| Compound | Case | Functional | Remark | Result |
|---|---|---|---|---|
| bare (111)-oriented aluminum surface | ordered monolayer of the carboxylic acid C19H38O2 (R-COOH → RCOO* + ½ H2, R = octadecyl) | BEEF-vdW on rev-vdW-DF2 geometries | not checked against measurements; a thicker slab binds a little more weakly; a small difference, which magnifies errors | differential reaction energy per molecule from 3.63 to 4.15 molecules/nm² (negative = favorable) -2.4 eV; differential reaction energy per molecule from 4.15 to 4.84 molecules/nm² (negative = favorable) -1.2 eV |
| uncoated rutile-phase TiO2(110) | ordered monolayer of the phosphonic acid C11H26NO3P (R-PO(OH)2 → RPO3H* + H*, R = 11-aminoundecyl, H* on a surface anion) | optB88-vdW on rev-vdW-DF2 geometries | not checked against measurements; sensitive to the slab's thickness; a small difference, which magnifies errors; at one density or more, protons moved, so the layer isn't quite the equation's product | differential reaction energy per molecule from 2.61 to 3.49 molecules/nm² (negative = favorable) -3.4 eV |
| unmodified RuAl (110) surface | ordered monolayer of the sulfonic acid C18H38O3S (R-SO3H → RSO3* + ½ H2, R = octadecyl) | BEEF-vdW on rev-vdW-DF2 geometries | not checked against measurements; r2SCAN+rVV10's magnetism here may be an artefact; a small difference, which magnifies errors | differential reaction energy per molecule from 3.19 to 3.99 molecules/nm² (negative = favorable) -1.8 eV |
| unmodified AlN (10-10) surface | ordered monolayer of the carboxylic acid C3H6O2 (R-COOH → RCOO* + H*, R = ethyl, H* on a surface anion) | r²SCAN+rVV10 on rev-vdW-DF2 geometries | not checked against measurements; a small difference, which magnifies errors | differential reaction energy per molecule from 2.59 to 3.24 molecules/nm² (negative = favorable) -4.9 eV; differential reaction energy per molecule from 3.24 to 4.32 molecules/nm² (negative = favorable) -2.7 eV |